Computed values

crystal; space group; case; functional; remark; result
HfZrO₄; Pc, #7; nearest-neighbor F_O–Ga_Hf pair, polar orthorhombic phase, Hf and Zr in alternate (001) planes, charge +1, spin 1/2, on the O site with 2 Hf and 1 Zr at a mean 2.11 Å, about C1 symmetry, nucleus: F with 1 Hf at 2.08 Å and 1 Zr at 2.21 Å, part of the defect, 2.66 Å from the atom with the most spin; HSE06 hybrid DFT; "a lower, rearranged state exists; in a test radical the isotropic part was over 25% off the all-electron value"; "isotropic part of the fluorine-19 hyperfine coupling 0.28 MHz; ¹⁹F axial hyperfine parameter (A∥ − a_iso)/2 11.0 MHz"
sapphire (Al₂O₃); -; nearest-neighbor C_O–Y_Al pair, charge +1, spin 1/2, about C1 symmetry, nucleus: Y with 6 O at 2.06 to 3.06 Å and 1 C at 2.49 Å, part of the defect, 2.49 Å from the atom with the most spin; DD-PBE0 on HSE06 geometries; "a lower, rearranged state exists; the isotropic part lacks core polarization"; "isotropic part of the ⁸⁹Y hyperfine tensor -23.9 MHz; ⁸⁹Y dipolar hyperfine coupling constant T (A∥ = A_iso + 2T) -4.68 MHz"
second transition state of the wet acid etch step breaking the Si-N bond of the silicon nitride cluster Si(NHSiH₃)₂F-NHSiH₃ with H₃O⁺ in water; -; "3 further explicit waters, etchant at 1 mol/L, associative path; at this point: H transfer"; ωB97M-V/SMD//B3LYP-D4; -; "Si(central)–N(leaving) Wiberg index 0.41; IAO partial charge of the leaving nitrogen atom -0.93 e"
Rh(hfac)(CO)₂* → Rh(hfac)(CO)* + CO* on Rh(111) at 23.5 B per nm² precoverage; -; 1.57 nm² cell, hfac: hexafluoroacetylacetonate; RPBE//rev-vdW-DF2; "the layer has a lower arrangement that the search missed; the barrier may be too high, as the path starts above the reactants' lowest state; the surface itself rearranges; the search may have missed a lower arrangement of the layer"; "transition-state level on the energy profile, with the gas-phase reactant as zero -0.41 eV; coverage-induced shift of the transition-state energy from its clean-surface value, both relative to the gas phase -0.28 eV"
amorphous HfO₂/amorphous In₂O₃ heterostructure; -; "In atom (bonded to 5 O at 2.08 to 2.31 Å and 1 S at 2.69 Å; bonded to the added S; 1.1 Å into the amorphous HfO2 from the interface) at an O vacancy with added S (charge +2; 2.6 Å into the amorphous HfO2 from the interface) in a stack"; HSE06 ΔSCF; "atoms' shifts narrowly missed their lab check; one small model of the interface; includes a wider rearrangement of the stack"; In 3d BE shift vs. the same atom without the defect 0.21 eV
alpha-quartz SiO₂; P3₂21, #154; nearest-neighbor N_O–Fᵢ pair, total magnetic moment 0 μB for q = 0 and 1 μB for q = -1; HISS; "a lower electronic state was found; such values missed their lab check"; relaxation energy in charge state 0, from the equilibrium geometry of charge state -1 4.02 eV
GaN(10-10), with one F on each top Ga and one H on each top N; -; "Hf atom (in C8H25HfN4; bonded to 4 N, and to 2 F of the surface) of reacted Hf(NMe2)4 (turned into C8H25HfN4 (with H from the slab, on F)), coverage 1.01 per nm²"; r2SCAN+rVV10; other products may be lower; "distance from Hf to its nearest bonded N neighbour 2.02 angstrom; longest Hf–N bond 2.43 angstrom; length of the shortest bond from hafnium to surface fluorine 2.24 angstrom; maximum Hf–F bond distance to the substrate 2.28 angstrom; height along the surface normal, measured from the adsorbate-free slab's topmost heavy atom 1.8 angstrom"
AlSb; F-43m; Pd on Al's site; DD-RSH-CAM; "spin-orbit coupling matters here, and is left out; less sure for a partly filled d or f shell; a charge may not be stable"; "(2-/3-) charge transition level above the VBM 1.68 eV; (2-/3-) charge transition level below the CBM 0.11 eV"
diamond cubic Si; Fd-3m; Zn on Si's site next to interstitial H, in its lowest form at each charge; HSE06 hybrid DFT; -; "minimum principal component of the elastic dipole tensor for q = 0 (positive = expansive) 0.7 eV; P2 (q = 0), elastic dipole tensor eigenvalue with P1 ≤ P2 ≤ P3 (positive for expansion) 9.2 eV; maximum eigenvalue of the elastic dipole tensor Pij for q = 0 (positive = expansive) 9.5 eV"
amorphous Ga-Zn oxide (Ga:Zn = 1:5); -; "Zn atom (bonded to 4 O; 2.39 Å from the defect) at an O vacancy holding one H (charge +1; as H on metal; the missing O was bonded to 1 Ga and 3 Zn; nearest metals Ga at 1.7 Å, Zn at 2.0 Å, Zn at 2.3 Å, Zn at 2.4 Å and Zn at 3.4 Å)"; r2SCAN meta-GGA; "such values missed their lab check; a learned potential made the glass"; "⁶⁷Zn C_Q 30.3 MHz; asymmetry parameter of the nuclear quadrupole interaction 0.64"
RhAl; Pm3̄m, #221; vacancy-mediated migration of Cu, Al-site substitutional–vacancy pair, vacancy also on the Al site; optB86b-vdW on r2SCAN geometries; not checked against measurements; solute–vacancy binding energy (positive = attractive) -0.14 eV
reaction SiH2Cl2* → SiHCl2* + H* on Si-terminated IrSi(011) (axes b < a < c) precovered with 4.4 PF3 per nm²; -; surface cell area 1.57 nm²; RPBE//rev-vdW-DF2; the reactant is unbound in this method, so this means little; reaction barrier measured from the adsorbed reactant 1.57 eV
the aqueous conversion of [Ca(C6H6O7)(H2O)5] (dodecahedral, singlet, ligand bound by 1 alcohol OH and 2 carboxyl O, protonated at carboxyl O and coordinated alcohol O) to [Ca(C6H6O7)(H2O)6] (capped trigonal prismatic, singlet, ligand bound by 1 carboxyl O, protonated at alcohol O and carboxyl O); -; "balanced by liquid water; ligand, in any protonation state: citrate"; LC-ωPBE-D3(BJ)/SMD//B3LYP-D4 with no outer waters; not checked against measurements; ΔG° at 25 °C 17.5 kJ/mol
monoclinic HfO2; P21/c; Al on Hf's site next to Al on Hf's site, net spin 1 μB at charge +1 and 0 μB at charge 0; r2SCAN meta-GGA; "the same atoms are lower as another defect; the host also self-traps holes; such energies were too low in their lab check"; vertical optical ionization energy, hole to the valence band, initial charge state +1 1.38 eV
Cu substituting for Al at the coincidence interface of NiAl(110) with N-terminated wurtzite AlN(0001̄); -; solute on an Al site 0.9 Å from the interface, one per 0.93 nm², 8:11 cell match, 12.4° rotation, AlN strain 3.7% and -2.7%; r2SCAN meta-GGA; "not checked against measurements; an idealized interface, with no sites tried inside the AlN"; segregation energy relative to a substitutional site in bulk NiAl (negative = favorable segregation) -0.25 eV
amorphous indium gallium zinc oxide with an atomic ratio of In:Ga:Zn = 1:1:4; -; "O atom (bonded to 2 In and 1 Zn; 3.01 Å from the defect) at an O vacancy with one H 3.0 Å away (charge -1; as H on metal; the missing O was bonded to 1 In and 2 Zn; the metals nearest to the vacant site are In at 1.5 Å, Zn at 1.7 Å, Zn at 2.6 Å, Ga at 3.1 Å and Zn at 3.1 Å)"; r2SCAN meta-GGA; "not checked against measurements; a learned potential made the glass; metals trap two of the electrons, and in HSE06 such forms are almost never as stable as charge +1; without the cell's charged background, about 0.2 eV higher per unit of positive charge; with the core hole its sign may differ"; "initial-state O 1s core-level binding energy shift relative to the O average in the defect-free film -0.08 eV; initial-state O 1s core-level shift (CLS) from the same atom's binding energy in the pristine structure 0.17 eV"
the gas-phase dissociation ScCl2(OSiMe3) → ScCl2 + OSiMe3; -; -; CCSD(T)//ωB97X-D3(BJ); not checked against measurements; BDE at 0 K 6.31 eV
amorphous oxide of In and Ga in the atomic ratio 3:1; -; "O atom (bonded to 4 In; 3.86 Å from the defect) at an O vacancy (charge +2; the missing O was bonded to 4 In; nearest metals In at 2.2 Å, In at 2.4 Å, In at 2.7 Å, In at 2.7 Å and In at 3.3 Å)"; r2SCAN meta-GGA; "such values missed their lab check; a learned potential made the glass; includes a lasting rearrangement of the glass"; "electric quadrupole coupling constant C_Q of the O-17 nucleus 2.98 MHz; asymmetry parameter of the nuclear quadrupole interaction 0.73"
the gas-phase protolysis SiI3CH3 + HI → SiI4 + CH4; -; -; ωB97M-V//ωB97X-D3(BJ); -; "heat of reaction ΔH at 298 K -53.6 kJ/mol; Gibbs free energy change for the reaction at 100 °C and 1 bar -44.7 kJ/mol; Gibbs free energy change for the reaction at 200 °C and 1 bar -41.5 kJ/mol; Gibbs free energy change for the reaction at 300 °C and 1 bar -38.0 kJ/mol; Gibbs free energy change for the reaction at 400 °C and 1 bar -34.2 kJ/mol"
the gas-phase protolysis SiH2ClF + HF → SiH2F2 + HCl; -; -; r2SCAN-D4//ωB97X-D3(BJ); -; heat of reaction ΔH at 298 K -50.9 kJ/mol
hexagonal La₂O₃; -; nearest-neighbor Y_La–Zr_La pair, charge -1, atom: Zr with 5 O at 2.08 to 2.16 Å, part of the defect; r2SCAN meta-GGA; -; ground-state q_Bader(Zr) 2.07 e
Mo(110) with no preadsorbed species; -; band of the symmetric C-H stretch of CH3 bonded to three Mo (one mode per cell) at the reacting site after the step NMe2* → NMe* + CH3* (earlier: NMe2 is adsorbed alone), cell area 1.1 nm²; GGA-PBEsol; the product may have lower forms; mean bond length ⟨r⟩ of the stretching bonds 1.137 angstrom
NbF5 adsorbed on Si-terminated NbSi2(10-12) precovered with 7.8 Cl per nm²; -; 1.53 nm² cell; rev-vdW-DF2; "this method missed its lab check on clean surfaces; the surface itself rearranges; the layer rearranges into a lower form than its reference; a ligand has nearly left the adsorbed molecule; the layer has a lower arrangement that the search missed; it binds differently on the clean surface"; ΔE_ads relative to the clean surface (positive = weaker adsorption) 0.22 eV
gas-phase reaction Hf(CH3O)3Cp + SiH3NHSiH3 → Hf(N(SiH3)2)(CH3O)2Cp + CH3OH; -; "second reactant: a molecular model of an imide bridge; surface modeled: silicon nitride"; ωB97M-V//ωB97X-D3(BJ); not checked against measurements; "Gibbs free energy change for the reaction at 200 °C and 1 bar 45.2 kJ/mol; Gibbs free energy change for the reaction at 300 °C and 1 bar 46.7 kJ/mol; Gibbs free energy change for the reaction at 400 °C and 1 bar 48.2 kJ/mol"
beta-Si₃N₄; -; nearest-neighbor C_N–Ge_Si pair, lowest-energy configuration for each charge state; HSE06 hybrid DFT; "its two charges lie on unlike sites or axes; not checked against measurements"; "(0/-) charge transition level above the VBM 2.04 eV; linear pressure coefficient of ε(0/-1) − E_VBM -2 meV/GPa; rate of change with pressure of EC − ET for the (0/-1) level 16 meV/GPa"
a-HfO₂ and a-SiO₂ between two TiN(001) electrodes (+1.7 O/nm²); -; "Si atom (bonded to 3 O at 1.61 to 1.66 Å and 1 Si at 2.41 Å; 1.4 Å from the defect's centre; 5.3 Å into the amorphous SiO2 from the electrode's outer plane) at an O vacancy (4.1 Å into the amorphous SiO2 from the electrode's outer plane) in a stack"; r2SCAN ΔSCF; "atoms' shifts narrowly missed their lab check; one small model of the interface; the stack has a lower, rebuilt form; the oxide's binding energies are probably too high"; Fermi-level-referenced Si 2p binding energy (calibrated with one measured line) 103.29 eV
amorphous indium gallium zinc oxide with an atomic ratio of In:Ga:Zn = 3:1:1; -; "In atom (bonded to 5 O; 3.66 Å from the defect) at an O vacancy with one H 3.4 Å away (charge -1; as H on metal; the missing O was bonded to 2 In, 1 Ga and 1 Zn; the metals nearest to the vacant site are In at 1.9 Å, In at 1.9 Å, In at 2.5 Å, Zn at 2.5 Å and Ga at 3.3 Å)"; HSE06 on r2SCAN geometries; "such values missed their lab check, which had only other elements; a learned potential made the glass; metals trap two of the electrons, and in HSE06 such forms are almost never as stable as charge +1"; ¹¹⁵In quadrupolar coupling constant C_Q 337 MHz
bare (111)-oriented aluminum surface; -; ordered monolayer of the phosphonic acid C12H27O3P (R-PO(OH)2 → RPO3H* + ½ H2, R = dodecyl), molecules packed at 4.84 per nm², 1 to a cell; rev-vdW-DF2; "this kind of calculation missed its lab check; such tilts were far too large"; chain tilt angle from the surface normal 36 °
rutile GeO2 (P42/mnm) with Cl on 2.08% of the O sites (1.5×10²¹ cm⁻³); -; periodic array of neutral dopants, at the undoped r2SCAN lattice, no spin-orbit coupling; TASK on r2SCAN geometries; not checked against measurements; "ΔEV on doping (host-core aligned) -0.020 eV; unfolded spectral weight of the valence band maximum 96 %; projection of the VBM state onto Cl 1.9 %; CBM energy of the doped crystal relative to the pristine CBM, after alignment at the host cores -0.060 eV; spectral weight PKm(k) of the conduction band edge state 97 %; Cl share of the CB edge 1.4 %"
MgO; Fm3̄m, #225; point defect Re_Mg, q = +2, S = 3/2, near-Oh symmetry; r2SCAN on HSE06 geometries; -; "sum of Mg atomic spin populations 0.04 electrons; sum of O atomic spin populations 0.77 electrons; sum of Re atomic spin populations 2.19 electrons"
Al-for-Co substitution at the coincidence-site-lattice interface of CoSi₂(111) (Si-terminated) and Ru(0001); -; one solute per 0.86 nm² of interface, lattice-matched at 7:13 surface cells with a 5.2° twist, mismatch strain of 2% and 2% taken up by Ru; GGA-PBEsol; "the same calculation in r2SCAN missed its lab check; an idealized interface, with no sites tried inside the Ru; the conductor would break within itself first"; Δ(2γ_int) per solute atom in the Rice-Wang model, solute on the Ru fracture surface (negative = embrittling) 0.36 eV
amorphous oxide of In and Ga in the atomic ratio 2:1; -; "O atom (neighbours In at 2.05 Å (which has 6 O), In at 2.12 Å (6 O), In at 2.17 Å (6 O), In at 2.65 Å (5 O); 2.75 Å from the defect) at an O vacancy (charge 0; the missing O was bonded to 2 In and 1 Ga; nearest metals In at 1.6 Å, Ga at 1.7 Å, In at 2.6 Å, In at 3.3 Å and In at 3.6 Å)"; r2SCAN with half a core hole; "such values missed their lab check; a learned potential made the glass"; "oxygen K-edge absorption threshold shift ΔE relative to the same atom in the absence of the defect -0.45 eV; shift in the center of gravity of the O K-edge absorption relative to the same atom without the defect -0.13 eV"